DFT results

crystal, space group, method, result
Fe₂V(PO₄)₃, #15, r²SCAN+U, 2p-projected electron count per O site in the occupied bands 5.1; DOS-weighted average of E − E_VBM over occupied O 2p states -3.39 eV
CaYB, #63, r2SCAN, 4d-projected electron count per Y site in the occupied bands 2.0; normalized first moment of the occupied Y 4d projected density of states about EF -1.76 eV; 2p-projected electron count per B site in the occupied bands 2.5; normalized first moment of the occupied B 2p projected density of states about EF -3.23 eV
NaTlCl2, R-3m, r²SCAN+rVV10, 6s-projected electron count per Tl site in the occupied bands 1.9; DOS-weighted average of E − E_VBM over occupied Tl 6s states -3.27 eV; 6p-projected electron count per Tl site in the occupied bands 0.8; 3p-projected electron count per Cl site in the occupied bands 5.6; DOS-weighted average of E − E_VBM over occupied Cl 3p states -1.87 eV
Li2AgPuBr8, P-1, r²SCAN+U, 4d-projected electron count per Ag site in the occupied bands 9.7; DOS-weighted average of E − E_VBM over occupied Ag 4d states -3.40 eV; 6d-projected electron count per Pu site in the occupied bands 2.3; 5f-projected electron count per Pu site in the occupied bands 4.9; DOS-weighted average of E − E_VBM over occupied Pu 5f states -2.59 eV; 4p-projected electron count per Br site in the occupied bands 5.4
Cs2NaMnF6, C2/m, r²SCAN+U, 5p-projected electron count per Cs site in the occupied bands 5.9; DOS-weighted average of E − E_VBM over occupied Cs 5p states -6.62 eV; 3d-projected electron count per Mn site in the occupied bands 4.8; DOS-weighted average of E − E_VBM over occupied Mn 3d states -3.85 eV; 2p-projected electron count per F site in the occupied bands 5.7; DOS-weighted average of E − E_VBM over occupied F 2p states -3.50 eV
CsBa₂Co₂F₁₁, #119, r²SCAN+U, 5p-projected electron count per Cs site in the occupied bands 6.0; DOS-weighted average of E − E_VBM over occupied Cs 5p states -4.44 eV; 5p-projected electron count per Ba site in the occupied bands 6.0; DOS-weighted average of E − E_VBM over occupied Ba 5p states -9.13 eV; 3d-projected electron count per Co site in the occupied bands 6.6; DOS-weighted average of E − E_VBM over occupied Co 3d states -4.20 eV
kappa-phase Hf₉V₄S, -, r2SCAN, 5d-projected electron count per Hf site in the occupied bands 3.1; normalized first moment of the occupied Hf 5d projected density of states about EF -1.54 eV; 3d-projected electron count per V site in the occupied bands 3.9; normalized first moment of the occupied V 3d projected density of states about EF -1.03 eV; 3p-projected electron count per S site in the occupied bands 4.5; normalized first moment of the occupied S 3p projected density of states about EF -6.15 eV
V₆Au₂CN, #123, r2SCAN, 2p-projected electron count per N site in the occupied bands 4.2; normalized first moment of the occupied N 2p projected density of states about EF -6.08 eV
LaScNiP₂, #186, r2SCAN, 5d-projected electron count per La site in the occupied bands 2.1; 4f-projected electron count per La site in the occupied bands 0.2; normalized first moment of the occupied La 4f projected density of states about EF -2.14 eV; 3d-projected electron count per Sc site in the occupied bands 1.8; normalized first moment of the occupied Sc 3d projected density of states about EF -2.86 eV; 3d-projected electron count per Ni site in the occupied bands 8.9
CaAg₂Al₃, #191, r2SCAN, 4d-projected electron count per Ag site in the occupied bands 9.8; normalized first moment of the occupied Ag 4d projected density of states about EF -5.85 eV; 3p-projected electron count per Al site in the occupied bands 2.7; normalized first moment of the occupied Al 3p projected density of states about EF -3.21 eV
Rb₃U₂NpO₉, #164, r²SCAN+U, 4p-projected electron count per Rb site in the occupied bands 5.9; DOS-weighted average of E − E_VBM over occupied Rb 4p states -9.75 eV; 6d-projected electron count per U site in the occupied bands 1.6; DOS-weighted average of E − E_VBM over occupied U 6d states -3.68 eV; 5f-projected electron count per U site in the occupied bands 2.5; DOS-weighted average of E − E_VBM over occupied U 5f states -1.52 eV
C₁₈H₃₄N₄O₆, #2, r²SCAN+rVV10, 2p-projected electron count per C site in the occupied bands 2.8; DOS-weighted average of E − E_VBM over occupied C 2p states -4.35 eV; 1s-projected electron count per H site in the occupied bands 0.7; DOS-weighted average of E − E_VBM over occupied H 1s states -4.81 eV; 2p-projected electron count per O site in the occupied bands 4.7; DOS-weighted average of E − E_VBM over occupied O 2p states -2.51 eV
TlCoZrSe3, P21/m, r²SCAN+rVV10, 4p-projected electron count per Se site in the occupied bands 4.6; DOS-weighted average of E − E_VBM over occupied Se 4p states -3.31 eV
Zr₆PtGe₂, #189, r2SCAN, 4p-projected electron count per Ge site in the occupied bands 3.1; normalized first moment of the occupied Ge 4p projected density of states about EF -2.56 eV
Rb₃Ca₂PuO₆, #12, r²SCAN+U, 4p-projected electron count per Rb site in the occupied bands 5.9; DOS-weighted average of E − E_VBM over occupied Rb 4p states -10.61 eV; 6d-projected electron count per Pu site in the occupied bands 1.6; DOS-weighted average of E − E_VBM over occupied Pu 6d states -2.70 eV; 5f-projected electron count per Pu site in the occupied bands 4.6; DOS-weighted average of E − E_VBM over occupied Pu 5f states -1.46 eV
HfCoNiZn, #216, r2SCAN, 3d-projected electron count per Zn site in the occupied bands 9.9; normalized first moment of the occupied Zn 3d projected density of states about EF -7.14 eV